HgSbF6 (P-1, no. 2) by r²SCAN+rVV10 => shear elastic modulus 8 GPa, tensile modulus 22 GPa
RuSi (F-43m, no. 216) by HSE06+D3, of the electrons alone, at long wavelengths => birefringence Δn 0.000, optical index n 6.249
PON (I-43m) by a learned potential, quasi-harmonic to first order, on a structure that the potential relaxed and DFT didn't => direction-averaged linear CTE at 300 K (MLIP) 5.6 ppm/K, MLIP-predicted mean CLTE, 300 K to 1000 K 7.8 ppm/K, mean Grüneisen constant at 300 K using a machine-learned force field 0.22, (∂P/∂T)_V at 300 K from a machine-learned interatomic potential 0.27 MPa/K, a-axis CTE at 300 K (MLIP) 5.6 ppm/K, MLIP-predicted axial thermal expansion coefficient α_b at 300 K 5.6 ppm/K
PbCu3Ti2O7 (P63/mcm) by r2SCAN => E_form -1.8 eV atom⁻¹
CuNiMn2O6 (P1, no. 1) by r²SCAN+U => shear elastic modulus 73 GPa, tensile modulus 196 GPa
Ca3Mg6Sn2Si3 (P63/m, no. 176) by HSE06 => calculated lowest direct bandgap 0.47 eV
CaTa3ON5 (P31, no. 144) by HSE06 => calculated band-gap energy 3.1 eV
K14Cu30Au15 (P4/mmm, no. 123) by r2SCAN => total magnetic moment per atom 0.0 Bohr magnetons per atom